1. Sc4SbTe3(100) surface in Pm-3m, no. 221: DFT (r2SCAN) surface energy 0.39 J/m2
2. Ca5(BO3)3F in Cm, no. 8: DFT (r2SCAN) electronic permittivity 2.79, lowest optical vibration at Γ 36 cm⁻¹, highest vibration at Γ, with the longitudinal shift 1373 cm⁻¹
3. InHfTaO6 in P42nm, no. 102: DFT (r2SCAN) volume 12.4 Å³/atom
4. MgSnAsP in Pna21, no. 33: DFT (r2SCAN) density 3.93 g/cm³, energy above competing phases 7 meV/atom, cohesive energy 3.21 eV/atom
5. ordered Hf0.5Ti0.5Os in Fm-3m, no. 225: DFT (r2SCAN) formation energy -0.74 eV/atom
6. AgSe in F-43m, no. 216: DFT (r2SCAN) spin polarisation of the current, negative for the minority spin 0.00 %, lowest plasma frequency of any direction 5.17 eV, highest plasma frequency of any direction 5.17 eV, resistivity times mean free path 10.3 10⁻¹⁶ Ω m², resistivity times mean free path, along the best axis 10.3 10⁻¹⁶ Ω m², resistivity times mean free path, along the worst axis 10.3 10⁻¹⁶ Ω m²
7. LaCu4P3 in P4/nmm, (103) surface: DFT (r2SCAN) surface energy 0.90 J/m2
8. NaAuO2 in P21/c: hybrid DFT (HSE06) theoretical least direct gap 3.44 eV